r2SCAN gives trigonal LiTi16Ta5C14O9 [No. 157] a theoretical density of 6.68 g/cc, an energy of cohesion of 7.17 eV atom⁻¹ and a DOS at the Fermi level of 0.245 per eV per atom. r2SCAN predicts that NaBa8Al12SbO24 [Pm-3m] has a theoretical density of 3.59 g/cc, an E_hull (compound itself excluded from the hull) of -8 meV per atom and an energy of cohesion of 5.97 eV atom⁻¹. r2SCAN+rVV10 predicts that hexagonal Tl2Se [No. 194] has a theoretical density of 8.29 g/cc, an E_hull (compound itself excluded from the hull) of 32 meV per atom, an energy of cohesion of 2.86 eV atom⁻¹ and a DOS at the Fermi level of 0.08 per eV per atom. In experiments on Tl2Se (phase not stated), the cohesive energy is 2.37 eV per atom (heats of formation). In experiments on Tl2Se (tetragonal, P4/n), the density is 9.05 g/cm³. r2SCAN gives monoclinic CoNi2Sn2S2 [No. 12] a theoretical density of 7.02 g/cc, an E_hull (compound itself excluded from the hull) of 34 meV per atom, an energy of cohesion of 4.13 eV atom⁻¹ and a DOS at the Fermi level of 0.29 per eV per atom. r2SCAN gives hexagonal HfTaSi [No. 189] a theoretical density of 12.26 g/cc, an E_hull (compound itself excluded from the hull) of 100 meV per atom, an energy of cohesion of 6.97 eV atom⁻¹ and a DOS at the Fermi level of 0.89 per eV per atom. r2SCAN+rVV10 gives monoclinic Ba3SnP3 [No. 14] a theoretical density of 4.70 g/cc, an E_hull (compound itself excluded from the hull) of -12 meV per atom and an energy of cohesion of 4.09 eV atom⁻¹. r2SCAN predicts that Sr2LaV2O7 [P21/m] has a theoretical density of 5.80 g/cc, an E_hull (compound itself excluded from the hull) of 2 meV per atom, an energy of cohesion of 6.22 eV atom⁻¹ and a DOS at the Fermi level of 0.11 per eV per atom. r2SCAN gives delta′-NbN a theoretical density of 8.33 g/cc, an E_hull (compound itself excluded from the hull) of 27 meV per atom, an energy of cohesion of 6.92 eV atom⁻¹ and a DOS at the Fermi level of 0.17 per eV per atom. Experimentally, NbN (phase not stated) has a cohesive energy of 347 kcal/mol. Experimentally, NbN (δ, cubic, B1 (rock-salt), Fm-3m) has a density of 8.47 g/cm³ (calculated from X-ray lattice constants). r2SCAN gives tetragonal ThNiIrGa2 [No. 129] a theoretical density of 11.62 g/cc, an E_hull (compound itself excluded from the hull) of 57 meV per atom, an energy of cohesion of 5.38 eV atom⁻¹ and a DOS at the Fermi level of 0.77 per eV per atom. r2SCAN predicts that tetragonal Li3BiSn2O8 [No. 96] has a theoretical density of 5.92 g/cc, an E_hull (compound itself excluded from the hull) of 12 meV per atom and an energy of cohesion of 4.35 eV atom⁻¹. r2SCAN predicts that Pd21PtGe8Te6 [Cm] has a theoretical density of 9.89 g/cc, an E_hull (compound itself excluded from the hull) of 44 meV per atom, an energy of cohesion of 4.22 eV atom⁻¹ and a DOS at the Fermi level of 0.30 per eV per atom. r2SCAN+rVV10 predicts that hexagonal RbScI3 [No. 194] has a theoretical density of 4.37 g/cc, an E_hull (compound itself excluded from the hull) of 7 meV per atom and an energy of cohesion of 3.35 eV atom⁻¹. r2SCAN predicts that monoclinic Zr3N4 [No. 12] has a theoretical density of 5.75 g/cc and an energy of cohesion of 6.97 eV atom⁻¹. Experimentally, Zr3N4 (phase not stated) has a density of 5.9 g/cm³. r2SCAN gives orthorhombic Fe4GaPb [No. 38] a theoretical density of 8.50 g/cc, an energy of cohesion of 3.89 eV atom⁻¹ and a DOS at the Fermi level of 0.604 per eV per atom. r2SCAN+rVV10 gives trigonal Sn2TaF9 [No. 164] a theoretical density of 4.79 g/cc, an E_hull (compound itself excluded from the hull) of 24 meV per atom and an energy of cohesion of 4.91 eV atom⁻¹. r2SCAN gives monoclinic KMg2V4Si8O24 [No. 10] a theoretical density of 3.14 g/cc, an E_hull (compound itself excluded from the hull) of 11 meV per atom, an energy of cohesion of 6.18 eV atom⁻¹ and a DOS at the Fermi level of 0.27 per eV per atom. r2SCAN+rVV10 gives Sc3AsS3 [Pm-3m] a theoretical density of 3.54 g/cc, an E_hull (compound itself excluded from the hull) of 140 meV per atom and an energy of cohesion of 5.46 eV atom⁻¹. r2SCAN predicts that orthorhombic Ti3Mo4PtB8 [No. 47] has a theoretical density of 8.19 g/cc, an E_hull (compound itself excluded from the hull) of 38 meV per atom, an energy of cohesion of 6.52 eV atom⁻¹ and a DOS at the Fermi level of 0.49 per eV per atom. r2SCAN+rVV10 gives triclinic SbS2 [No. 2] a theoretical density of 4.27 g/cc and an energy of cohesion of 3.23 eV atom⁻¹. r2SCAN predicts that cubic Cu4In4PTe7 [No. 216] has a theoretical density of 5.86 g/cc, an E_hull (compound itself excluded from the hull) of 40 meV per atom, an energy of cohesion of 3.09 eV atom⁻¹ and a DOS at the Fermi level of 0.35 per eV per atom. r2SCAN predicts that monoclinic Na4MgAl2SnO8 [No. 5] has a theoretical density of 4.19 g/cc and an energy of cohesion of 4.91 eV atom⁻¹. r2SCAN predicts that tetragonal NaBa2Sr2SiS4 [No. 82] has a theoretical density of 3.56 g/cc, an E_hull (compound itself excluded from the hull) of 50 meV per atom and an energy of cohesion of 4.45 eV atom⁻¹. r2SCAN predicts that trigonal Ni9Zn2Ga4Al3 [No. 157] has a theoretical density of 7.99 g/cc, an E_hull (compound itself excluded from the hull) of 17 meV per atom, an energy of cohesion of 4.16 eV atom⁻¹ and a DOS at the Fermi level of 0.44 per eV per atom. r2SCAN predicts that Fe2P-type Pt2Ge [P-62m] has a theoretical density of 16.55 g/cc, an energy of cohesion of 5.44 eV atom⁻¹ and a DOS at the Fermi level of 0.19 per eV per atom.